Ir(111) with one fcc-bound O atom per four top-layer Ir atoms (2×2 periodicity), surface Ir atom (bonded to 9 Ir, and to Cl of the adsorbate; 1.2 Å below the adsorbate-free surface's top heavy atom) beside intact adsorbed MoOCl4, coverage = 0.98/nm2 by RPBE ΔSCF on r²SCAN+rVV10 geometries (remark: its lab check passed, but had no case like this; at best metastable, as a reacted form is lower) => core-level Ir 4f7/2 binding energy (from the Fermi level, calibrated to one measured line) 60.44 eV, core-level Ir 4f7/2 binding-energy shift (relative to the substrate's own line) -0.37 eV